Calculated properties

Rh self-diffusion along the Σ9 (221)[1-10] symmetric tilt grain boundary in fcc Rh by RPBE (remark: the same calculation in r2SCAN missed its lab check) => formation energy of the Rh vacancy 1.31 eV, formation energy of the Rh self-interstitial 1.84 eV